Simulation summary

| Formula | Symmetry | System | Theory | Remark | Result |
|---|---|---|---|---|---|
| beta-Ga2O3 | C2/m | vacancy of O next to interstitial H, on the O site with 3 Ga neighbours at a mean 1.91 Å, net spin 0 μB at charge +3 and 1 μB at charge +2, in a metastable form at charge +3 | DD-r2SCAN | it has rearranged away from the named sites; one charge is never the lowest (negative U); the pair isn't bound at some charges; such values missed their lab check | vertical photoionization energy (electron release from charge +2) 4.53 eV |
| α-quartz O2Si | P3221 | Fe_{Si}, net spin 5 μB at charge -1 and 4 μB at charge -2 | HSE06 hybrid DFT | such energies were too low in their lab check | vertical photoionization energy (electron release from charge -2) 2.00 eV; vertical emission energy if radiative (hole capture at charge -2) 5.82 eV |
| baddeleyite (O2Zr) | - | Si_{Zr}, net spin 1 μB at charge -1 and 0 μB at charge -2 | HISS | a lower electronic state was found; such values missed their lab check | vertical photoionization energy (electron release from charge -2) 1.79 eV |
| monoclinic HfO2 | - | Rh_{Hf}, net spin 1 μB at charge -2 and 0 μB at charge -3, in a metastable form at charge -3 | DD-r2SCAN | a lower electronic state was found; such values missed their lab check | vertical photoionization energy (electron release from charge -3) 3.35 eV |
| InGaZnO4 (indium gallium zinc oxide) | P2/m | nearest-neighbor v_{O}–Li_{Zn} pair, with its cations ordered, on the O site with 3 In + 1 Zn neighbours at a mean 2.12 Å, net spin 0 μB at charge +1 and 1 μB at charge 0, in a metastable form at charge +1 | r2SCAN meta-GGA | one charge is never the lowest (negative U); one charge would lose its carrier to a band; such energies were too low in their lab check | vertical photoionization energy (electron release from charge 0) 0.86 eV; vertical emission energy if radiative (hole capture at charge 0) 0.93 eV |
| beta-N4Si3 | - | Hf_{Si}, net spin 1 μB at charge -1 and 0 μB at charge -2 | HSE06 hybrid DFT | such energies were too low in their lab check | vertical photoionization energy (electron release from charge -2) 2.35 eV; vertical emission energy if radiative (hole capture at charge -2) 3.42 eV |